Compound	Symmetry	Case	Theory	Remark	Result
Mo2N	I41/amd	interstitial vanadium diffusion	RPBE on r2SCAN geometries	not checked against measurements; the host's order may not be its lowest; the perfect host can distort, which makes this less sure	solution energy at the highest saddle point, relative to bulk V 4.49 eV
Nb	Im-3m	Li_i migration	DFT-r2SCAN	not checked against measurements	solution energy at the highest saddle point, relative to bulk Li 3.36 eV
TaN	P-62m	Ni_i migration	RPBE on r2SCAN geometries	not checked against measurements; may not be converged with the cell's size	solution energy at the highest saddle point, relative to bulk Ni 7.27 eV
MoSi2	I4/mmm	Ir_i migration	RPBE on r2SCAN geometries	not checked against measurements; may not be converged with the cell's size	solution energy at the highest saddle point, relative to bulk Ir 7.16 eV
ZrB2	P6/mmm	Mn_i migration	optB86b-vdW on r2SCAN geometries	not checked against measurements; may not be converged with the cell's size	solution energy at the highest saddle point, relative to bulk Mn 9.00 eV